Formula; Symmetry; Method; Remark; Result
Pd8Zn3Al4Ge; Pm-3m; r²SCAN; -; net moment 0.0 μB/atom
HoSe2; P4/nmm; r²SCAN; 4f moments left out; net moment 0.0 μB/atom
Ac6 N6 O3 Si2; P-1; r²SCAN+rVV10; -; net moment 0.0 μB/atom
zinc blende beryllium sulfide; -; derived from VASP (r²SCAN), and from the RPA on the lowest face (on RPBE's orbitals, with r²SCAN's relaxation); -; Griffith toughness by the RPA 0.52 MPa √m
Mg6 S5 Se1; C2/m; r²SCAN; -; "shear modulus 55 GPa; Young's modulus 134 GPa"
Al15 O32 P1 Sn8; P1; r²SCANh; -; energy above competing phases 160 meV/atom
Ca1 F6 Sn1; P21/c; rev-vdW-DF2; -; net moment 0.0 μB/atom
Bi2 Rh5 Ta1; I4/mmm; r²SCAN; -; "density 11.75 g/cm³; energy above competing phases 158 meV/atom; cohesive energy 5.20 eV/atom; states at Fermi level 0.61 per eV per atom"